Simulation summary

r2SCAN run on cubic Co1 Cu1 In1 Ni1 (F4̄3m, No. 216) finished: density of electronic states g(E) within roughly 0.2 eV on either side of the Fermi level = 0.630 states/eV per atom, mean magnitude of the group velocity on the Fermi surface = 5.537 10⁵ m/s, electron spin polarization in an energy window around EF = -44.37 %, largest single-site spin moment (m_max) = 1.767 μ_B
LDA run on B2 MgSc (Pm-3m) finished: density of electronic states g(E) within roughly 0.2 eV on either side of the Fermi level = 1.287 states/eV per atom, mean magnitude of the group velocity on the Fermi surface = 2.915 10⁵ m/s